First-principles data

HSE run on wurtzite gallium nitride [P6₃mc, hexagonal], substitutional Mg on the Ga site paired with a N-site vacancy, in its lowest form at each charge (remark: not checked against measurements) finished: relaxation volume (charge state +2, electron reservoir at the VBM) = 12.4 Å3, relaxation volume (charge state +2, electron reservoir at the CBM) = 24.6 Å3, ∂E^f/∂ε_biax, (001) plane, tensile ε > 0, q = +2, EF = VBM = -299 meV/%, lowest slope of formation energy vs. tensile strain among defect orientations, uniaxial stress along [100], charge +2, Fermi level at the valence band maximum = -117 meV/%, maximum strain derivative of the defect formation energy over orientations, uniaxial tension along [100], charge state +2, Fermi level at the VBM = -94 meV/%
GGA-PBEsol run on rock-salt titanium nitride [Fm3̄m, cubic], B interstitial defect, in the lowest form on its migration path (remark: a rival form or path lies close; not checked against measurements) finished: relaxation volume = 8.4 Å3
r²SCAN run on silver [Fm3̄m, cubic], substitutional Hf finished: defect relaxation volume (216-site supercell) = 3.9 Å3, separation between the defect atom and its nearest Ag neighbour = 2.92 Å, Q_Bader(Hf), defect atom = 1.64 e
r²SCAN run on wurtzite ZnO [P63mc], N on O's site next to a vacancy of Zn, in its lowest form at each charge (remark: not checked against measurements) finished: relaxation volume (charge state +1, electron reservoir at the VBM) = 12.6 Å3, relaxation volume (charge state +1, electron reservoir at the CBM) = 14.2 Å3, ∂E^f/∂ε_biax, (001) plane, tensile ε > 0, q = +1, EF = VBM = -130 meV/%, lowest slope of formation energy vs. tensile strain among defect orientations, uniaxial stress along [100], charge +1, Fermi level at the valence band maximum = -51 meV/%, maximum strain derivative of the defect formation energy over orientations, uniaxial tension along [100], charge state +1, Fermi level at the VBM = -22 meV/%
r²SCAN run on Al8Mo3 [C2/m], Mo on Al's site, site of multiplicity 4 and symmetry m, lowest such form found, cell with β = 101° finished: defect relaxation volume (99-site supercell) = 1.4 Å3
DD-r2SCAN run on wurtzite AlN [P63mc], Zr on Al's site next to a vacancy of N, in its lowest form at each charge (remark: not checked against measurements) finished: relaxation volume ΔV_rel of the 0 charge state = 6.4 Å3, dE_f/dε for biaxial strain in the (001) plane, tension positive, q = 0 = -183 meV/%, strain derivative of the defect formation energy for uniaxial stress along [100] (tensile strain positive), charge state 0, minimum over defect orientations = -104 meV/%, highest slope of formation energy vs. tensile strain among defect orientations, uniaxial stress along [100], charge 0 = -46 meV/%
HSE run on MgO [Fm-3m], Ti on Mg's site, in its lowest form at each charge (remark: not checked against measurements) finished: relaxation volume (charge state +1, electron reservoir at the VBM) = 2.1 Å3, relaxation volume (charge state +1, electron reservoir at the CBM) = 12.4 Å3
GGA-PBEsol run on C16 copper dialuminide, substitutional Ge on the Cu site (remark: not checked against measurements) finished: relaxation volume = 8.1 Å3, dE_f/dε for biaxial strain in the (001) plane, tension positive = -29 meV/%, ∂E_form/∂ε for [100] uniaxial loading with free lateral relaxation, tensile strain positive = -10 meV/%
HSE run on cubic aluminum arsenide, Al-site vacancy, in its lowest form at each charge (remark: the spin is unsure; not checked against measurements) finished: relaxation volume ΔV_rel of the 0 charge state = -5.0 Å3, dE_f/dε for biaxial strain in the (001) plane, tension positive, q = 0 = 25 meV/%, dE_f/dε (uniaxial stress ∥ [110], tensile ε > 0, q = 0) = 12 meV/%
r²SCAN run on fcc iridium [Fm3̄m, cubic], substitutional Fe (remark: the same calculation in PBEsol missed its lab check) finished: relaxation volume = -1.5 Å3, dE_f/dε for biaxial strain in the (111) plane, tension positive = 51 meV/%, ∂E_form/∂ε for [100] uniaxial loading with free lateral relaxation, tensile strain positive = 15 meV/%
HSE run on diamond-cubic germanium, C interstitial defect, in its lowest form at each charge (remark: the spin is unsure) finished: relaxation volume ΔV_rel of the 0 charge state = 12.6 Å3, lower bound over defect orientations of the formation energy change per unit tensile biaxial strain in the (001) plane, defect charge 0 = -150 meV/%, biaxial strain coefficient of the defect formation energy ((001) plane, tensile positive), highest value over all orientations, charge state 0 = 79 meV/%, strain derivative of the defect formation energy for uniaxial stress along [110] (tensile strain positive), charge state 0, minimum over defect orientations = -78 meV/%, highest slope of formation energy vs. tensile strain among defect orientations, uniaxial stress along [110], charge 0 = 82 meV/%
r²SCAN run on diamond cubic Si [Fd-3m], interstitial Ta, in the lowest form on its migration path (remark: this method missed its lab check) finished: relaxation volume (charge state +1, electron reservoir at the VBM) = 8.8 Å3, relaxation volume (charge state +1, electron reservoir at the CBM) = 6.0 Å3
r²SCAN run on copper(I) oxide [Pn3̄m, cubic], H interstitial defect paired with a H interstitial defect, in its lowest form at each charge (remark: not checked against measurements) finished: relaxation volume (charge state +1, electron reservoir at the VBM) = 11.1 Å3, relaxation volume (charge state +1, electron reservoir at the CBM) = 14.0 Å3
r²SCAN run on copper [Fm3̄m, cubic], S interstitial defect finished: defect relaxation volume (216-site supercell) = 24.9 Å3, separation between the defect atom and its nearest Cu neighbour = 2.13 Å, Q_Bader(S), defect atom = -0.80 e
r²SCAN run on rock-salt zirconium nitride, substitutional C on the N site (remark: not checked against measurements) finished: relaxation volume = 2.1 Å3, dE_f/dε for biaxial strain in the (001) plane, tension positive = -54 meV/%, ∂E_form/∂ε for [100] uniaxial loading with free lateral relaxation, tensile strain positive = -22 meV/%
RPBE run on CsCl-type nickel monoaluminide, substitutional Si on the Ni site (remark: not checked against measurements) finished: relaxation volume = 4.9 Å3, dE_f/dε for biaxial strain in the (001) plane, tension positive = -32 meV/%, ∂E_form/∂ε for [100] uniaxial loading with free lateral relaxation, tensile strain positive = -10 meV/%
HSE run on bixbyite indium(III) oxide [Ia3̄, cubic], He interstitial defect, in the lowest form on its migration path (remark: not checked against measurements) finished: relaxation volume ΔV_rel of the 0 charge state = 2.4 Å3
r²SCAN run on sapphire (aluminum oxide), Al-site vacancy paired with an O-site vacancy, in its lowest form at each charge (remark: not checked against measurements) finished: relaxation volume (charge state +1, electron reservoir at the VBM) = 3.6 Å3, relaxation volume (charge state +1, electron reservoir at the CBM) = 11.6 Å3
GGA-PBEsol run on MnP-type nickel monosilicide [Pnma, orthorhombic], substitutional Au on the Ni site paired with a Ni-site vacancy, in the lowest form on its migration path (remark: a rival form or path lies close; not checked against measurements) finished: relaxation volume = 5.8 Å3
r²SCAN run on beta-silicon nitride, substitutional Mg on the Si site, in its lowest form at each charge (remark: not checked against measurements) finished: relaxation volume (charge state -2, electron reservoir at the VBM) = 10.2 Å3, relaxation volume (charge state -2, electron reservoir at the CBM) = 5.6 Å3, ∂E^f/∂ε_biax, (001) plane, tensile ε > 0, q = -2, EF = VBM = -214 meV/%, lowest slope of formation energy vs. tensile strain among defect orientations, uniaxial stress along [100], charge -2, Fermi level at the valence band maximum = -99 meV/%, maximum strain derivative of the defect formation energy over orientations, uniaxial tension along [100], charge state -2, Fermi level at the VBM = -23 meV/%
r²SCAN run on Ti₂AlC [P6₃/mmc, hexagonal], O hopping between interstitial positions, at the highest saddle for diffusion in three dimensions, O next to 1 Al and 3 Ti, host C displaced off the lattice sites (remark: rough, from a coarse k-mesh) finished: relaxation volume = 8.2 Å3
HSE run on 4H-silicon carbide, substitutional Cl on the C site paired with a C-site vacancy, in its lowest form at each charge (remark: not checked against measurements) finished: relaxation volume (charge state +3, electron reservoir at the VBM) = 8.9 Å3, relaxation volume (charge state +3, electron reservoir at the CBM) = 10.0 Å3, ∂E^f/∂ε_biax, (001) plane, tensile ε > 0, q = +3, EF = VBM = -146 meV/%, lowest slope of formation energy vs. tensile strain among defect orientations, uniaxial stress along [100], charge +3, Fermi level at the valence band maximum = -84 meV/%, maximum strain derivative of the defect formation energy over orientations, uniaxial tension along [100], charge state +3, Fermi level at the VBM = -45 meV/%
HSE run on zircon-type hafnium silicate, substitutional Ti on the Hf site, in its lowest form at each charge (remark: not checked against measurements) finished: relaxation volume ΔV_rel of the 0 charge state = -6.9 Å3, dE_f/dε for biaxial strain in the (001) plane, tension positive, q = 0 = 151 meV/%, dE_f/dε (uniaxial stress ∥ [100], tensile ε > 0, q = 0) = 72 meV/%
HSE run on rhombohedral LAO [R3̄c, rhombohedral], Al-site vacancy paired with a H interstitial defect, in its lowest form at each charge (remark: rough, as the host's stress is far from linear; not checked against measurements) finished: relaxation volume (charge state -2, electron reservoir at the VBM) = 7.5 Å3, relaxation volume (charge state -2, electron reservoir at the CBM) = 10.4 Å3, ∂E^f/∂ε_biax, (001) plane, tensile ε > 0, q = -2, EF = VBM = -156 meV/%, lowest slope of formation energy vs. tensile strain among defect orientations, uniaxial stress along [100], charge -2, Fermi level at the valence band maximum = -70 meV/%, maximum strain derivative of the defect formation energy over orientations, uniaxial tension along [100], charge state -2, Fermi level at the VBM = -9 meV/%